Simulation summary

BaCaAlAu2 in No. 119 was studied in PBEsol, where its E_form equals -0.57 eV atom⁻¹.
Within HSE06, Cd2Si2PSb3 in No. 5 is found to have an E_form of -0.05 eV atom⁻¹.
Pd3InC in Pm-3m was studied in r2SCAN, where its E_form equals -0.03 eV atom⁻¹.
Measurements on ICl (P21/c) find a formation enthalpy of -33.6 kJ/mol. Within vdW-DF-cx, ICl in No. 14 (remark: doubtful: it includes the strain energy of another functional's geometry) is found to have an E_form of -0.47 eV atom⁻¹.
WV3N4 in No. 156 was studied in MS0, where its E_form equals -0.60 eV atom⁻¹.
Mo2Ru3Ag2Rh in No. 38 was studied in LDA (remark: doubtful: it includes the strain energy of another functional's geometry), where its E_form equals 0.24 eV atom⁻¹.
Within SOGGA11, RbLiGeF6 in P312 (remark: doubtful: it includes the strain energy of another functional's geometry) is found to have an E_form of -2.56 eV atom⁻¹.
Within rev-vdW-DF2, Sr2Li2HfSe5 in No. 12 (remark: doubtful: it includes the strain energy of another functional's geometry) is found to have an E_form of -1.63 eV atom⁻¹.
MgCdZn5Se7 in No. 160 was studied in MACE-MPA-0 (machine-learned potential), where its E_form equals -0.77 eV atom⁻¹.
Within PET-MAD-S 1.6 (machine-learned potential), MgY2ScC in P4/mmm is found to have an E_form of -0.38 eV atom⁻¹.
Within MACE-MPA-0 (machine-learned potential), Mg2Pd3In in R-3m is found to have an E_form of -0.49 eV atom⁻¹.
Sr3In2As4 in C2/m was studied in optB88-vdW (remark: doubtful: it includes the strain energy of another functional's geometry), where its E_form equals -0.85 eV atom⁻¹.
Bi2Ti4O11 in C2/m was studied in r2SCAN, where its E_form equals -2.75 eV atom⁻¹.
Within LDA, TiNbGe in No. 139 (remark: doubtful: it includes the strain energy of another functional's geometry) is found to have an E_form of -0.57 eV atom⁻¹.
Within r2SCAN, Al4N3P in No. 8 is found to have an E_form of -1.19 eV atom⁻¹.
LiTaO2 in P63/mmc was studied in r2SCAN, where its E_form equals -2.62 eV atom⁻¹.
Ti2Zn2C in No. 166 was studied in BLYP (remark: doubtful: it includes the strain energy of another functional's geometry), where its E_form equals -0.49 eV atom⁻¹.
D022 MoNi3 in No. 139 was studied in r2SCAN, where its E_form equals -0.03 eV atom⁻¹.
YLuVAsO8 in I-4m2 was studied in r2SCAN+D3(BJ)-ATM, where its E_form equals -2.96 eV atom⁻¹.
BaAg2SnS2Te2 in No. 5 was studied in r2SCAN, where its E_form equals -0.77 eV atom⁻¹.
Within r2SCAN, CsYSeTe in R3m is found to have an E_form of -1.82 eV atom⁻¹.
ZrV2NbN4 in No. 123 was studied in SevenNet-0 (machine-learned potential) (remark: not the ground state), where its E_form equals -1.08 eV atom⁻¹.
Mn4Pt3Ni in No. 123 was studied in HSE06, where its E_form equals -0.70 eV atom⁻¹.
LiGaO2 in I-42d was studied in PBEsol, where its E_form equals -2.09 eV atom⁻¹.